Calculations on O2 adsorbed on bare α-quartz SiO2(0001), closed by siloxane bridges (coverage 0.70 per nm², intact) with ωB97M-V//r²SCAN+rVV10 (remark: not checked against measurements) yield a binding energy to the surface (negative if bound) of -0.11 eV.
With LAK ΔSCF on r²SCAN geometries, we obtain for an O atom (neighbours Ga at 1.95 Å (which has 5 O), Zn at 2.02 Å (5 O), Zn at 2.04 Å (4 O), In at 2.25 Å (5 O)) in melt-quenched amorphous InGaZnO<sub>4</sub> (quench rate 270 K/ps) (sample 5, generated by quenching, no defect introduced) (remark: not checked against measurements; a learned potential made the glass) an O 1s chemical shift in binding energy, referenced to the average of all O sites in the defect-free film of -0.19 eV.